Calculations on the reaction Ti-O + H2 → Ti-H + H-O of one molecule with one Ti-O bond in a-SrTiO<sub>3</sub> (at one 1.98 Å bond picked for a low transition state, with the attacked Ti bonded to 5 O, and the leaving O to 3 Ti and 1 Sr at angles of 96°, 107° and 156° to the bond, with the molecule beside it, before it reacts) with r2SCAN+rVV10 (remark: a learned potential made the glass; other bonds change too) yield a Bader charge on the attacked Ti atom of 2.22 e, a Bader charge of the leaving oxygen of -1.27 e, a Bader effective charge of the attacking H atom from the molecule of 0.03 e and a Bader charge on the transferred H atom of -0.07 e.